Compound; Space group; Theory; Result
Fe2P-type BaI₂; -; r2SCAN+rVV10; "average Bader volume per Ba atom 28.7 Å³; average Bader volume per I atom 47.8 Å³"
intermetallic BaPdAuZn; No. 160; r2SCAN; "average Bader volume per Ba atom 28.4 Å³; average Bader volume per Pd atom 24.4 Å³; average Bader volume per Au atom 27.9 Å³; average Bader volume per Zn atom 17.1 Å³"